First-principles data

crystal; symmetry; system; theory; remark; ¹⁷⁷Hf Fermi contact hyperfine interaction [MHz]; ¹⁷⁷Hf anisotropic hyperfine parameter b (A∥ = a + 2b) [MHz]
monoclinic HfO2; P21/c; Ba on Hf's site next to W on Hf's site, charge -2, spin 1, about C1 symmetry, nucleus: Hf with 7 O at 2.04 to 2.24 Å, 3.35 Å from the atom with the most spin; PBEsol on HSE06 geometries; "hardly checked against measurements for such a metal; the isotropic part lacks core polarization"; 10.4; 0.28